{"compound": "4H-SiC:Te (P63mc, 1.56% of C sites, [Te] = 7.6×10²⁰ cm⁻³)", "system": "periodic array of neutral dopants, site beside 4 Si (hexagonal), at the undoped r2SCAN lattice, site symmetry m, no spin-orbit coupling", "method": "HSE06 on r²SCAN geometries", "remark": "not checked against measurements; another form is close in energy, and other methods may prefer it; the valence band edge is ill-defined", "doping-induced shift of the lowest VBM-derived level [eV]": -0.246, "share of the valence-band-edge spectral weight in the lowest split level [%]": 24, "Ev(doped) − Ev(undoped) for the second-lowest sublevel of the split edge [eV]": 0.062, "spectral weight w of the second-lowest-lying state split from the VB edge [%]": 43, "shift of the third-lowest valence-band-edge sublevel upon doping [eV]": 0.297, "spectral weight of the third-lowest level into which the valence band edge splits [%]": 23}
{"compound": "Sn-doped 2H-MoS2 (P63/mmc) with 4.17% of Mo sites substituted (7.7×10²⁰ cm⁻³)", "system": "bulk layered crystal, periodic array of neutral dopants, at the undoped r2SCAN+rVV10 lattice, site symmetry mm2, no spin-orbit coupling", "method": "HSE06 on r²SCAN+rVV10 geometries", "remark": "not checked against measurements; another form is close in energy, and other methods may prefer it; the valence band edge is ill-defined", "doping-induced energy shift of the lowest VBM sublevel, minority spin [eV]": -0.398, "spectral weight of the lowest-energy component of the split valence band maximum in the minority-spin channel [%]": 20, "energy shift on doping of the second-lowest component of the split valence band maximum in the minority-spin channel [eV]": -0.108, "minority-spin spectral weight of the second-lowest level of the split valence band edge [%]": 51, "minority-spin shift upon doping of the 3rd-lowest valence-band-edge sublevel [eV]": 0.393, "spectral weight, third-lowest split VBM level, minority spin [%]": 19}